With r²SCAN, we obtain for the (10-12) surface of AgSrP (P63/mmc) (outermost layer AgP, subsurface 2 Sr) an offset of the empty surface band minimum below the bulk CBM of 0.34 eV and a mean tensile surface stress (τ11 + τ22)/2 of 0.0 N/m.
Calculations on EuBr2F (P63/mmc) with r2SCAN+rVV10 yield a net magnetic moment μ of 1.50 Bohr magnetons per atom.
With r²SCAN, we obtain for the (111) surface of ZrSi2 (Fddd) (ending in Si over Si and Zr) a mean tensile surface stress (τ11 + τ22)/2 of 0.0 N/m.
Calculations on the (010) surface of Bi2InCrO6 (P21/c) (ending in O over O and BiO, from the bulk band edges) with HSE06 yield an electron affinity (EA) of 3.20 eV.